crystal; symmetry; theory; result
HfAuIn; F-43m; r2SCAN+SOC; r2SCAN gap with SOC 0.42 eV
SrMgPt2Ga2; P-3m1; r2SCAN; K0 84 GPa
MgGa3; Pmm2; r2SCAN; "imaginary part of the interband dielectric function at 0.5 eV 91; imaginary part of the interband dielectric function at 0.75 eV 102; imaginary part of the interband dielectric function at 1 eV 99; imaginary part of the interband dielectric function at 1.25 eV 56; imaginary part of the interband dielectric function at 1.5 eV 40; imaginary part of the interband dielectric function at 2 eV 21"
C6H6AsBrO3; P21/c; r2SCAN; Eg (r2SCAN, no SOC) 4.20 eV
CsCdAsO4; R-3; r2SCAN; "me* (∥ ab) 0.38 m_0; me*[001] 0.71 m_0"
Zr5FeSb2; I4/mcm; r2SCAN; mean Fe spin magnetic moment including the spin polarization it induces 2.78 Bohr magnetons
ScMgZn; P-62m; r2SCAN; "Sc 3d contribution to N(EF) in states per eV per Sc atom 1.08; Zn 3d contribution to N(EF) in states per eV per Zn atom 0.009"
NbVS4; Pm; r2SCAN+rVV10; "average Bader volume of Nb 12.1 Å3; average Bader volume of V 9.3 Å3; average Bader volume of S 22.8 Å3"
CaFeO3 (calcium ferrate(IV)); Imma; r2SCAN+U; "unscreened free-electron (Drude) plasma energy 2.98 eV; smallest principal Drude plasma energy ħω_p 2.78 eV; lowest plasmon energy 4.48 eV; photon-energy span of the clear window above the plasmon 0.00 eV; solar energy absorption of an opaque layer 66 %; daylight transmission at 10 nm thickness 57 %"
Hf2TiP2; P4/mbm; r2SCAN; "unscreened free-electron (Drude) plasma energy 2.63 eV; smallest principal Drude plasma energy ħω_p 2.50 eV; lowest plasmon energy 19.86 eV; solar energy absorption of an opaque layer 44 %; daylight transmission at 10 nm thickness 29 %; width of the hyperbolic frequency range 0.00 eV"
V2MnB2; P4/mbm; r2SCAN; DOS at EF 0.57 per eV per atom
PtAg5Au4; P4/mmm; r2SCAN; heat of formation -0.06 eV/atom
NiIr3; Pmmm; r2SCAN; "density of states at the Fermi energy including spin-orbit interaction 0.98 per eV per atom; spin-orbit-corrected cohesive energy E_coh 5.93 eV/atom"
Cs2KTl3F6; C2/m; r2SCAN; mean atomic volume 23.2 Å³/atom
C5H5Cl2CuNO; P21/c; r2SCAN+rVV10; "n(C 2p) per atom summed over filled states 2.9; normalized first moment of the occupied C 2p projected density of states about the VBM -5.27 eV; n(O 2p) per atom summed over filled states 4.6; normalized first moment of the occupied O 2p projected density of states about the VBM -4.24 eV; n(Cl 3p) per atom summed over filled states 5.6; normalized first moment of the occupied Cl 3p projected density of states about the VBM -1.71 eV"
MgNi5P2; Immm; r2SCAN; "elastic shear modulus 68.6 GPa; E 181 GPa; Poisson ratio (ν) 0.32; volumetric mass density 6.52 g/cc; bulk modulus under hydrostatic loading 161 GPa; elastic anisotropy (universal index) 0.52"